Calculated properties

Au2 Cs1 Rb1 (No. 15) by r²SCAN => formation enthalpy -0.32 eV atom⁻¹
Y2ScRhSe6 (P21/c) by r²SCAN => modulus of elasticity in shear 36 GPa, Young's modulus 92 GPa
K1 Mn2 Sb1 Se1 (No. 107) by r²SCAN+rVV10 => atomic volume 25.9 Å^3/atom
Po1 Se4 Tl2 (No. 26) by r²SCAN+rVV10 => atomic volume 29.9 Å^3/atom
Ge2 Li4 N6 Sr3 (No. 12) by HSE => computed band gap E_g 3.40 eV
Hf2TiO6 (Pca21) by HSE => net spin moment 0.00 μB/atom
alpha-B2O3 by HSE => computed minimum vertical gap between the valence and conduction bands 8.71 eV
Ba1 Be2 N2 (No. 140) by AFQMC on the volume (against r²SCAN) => ΔV/V (AFQMC − DFT) -0.1 %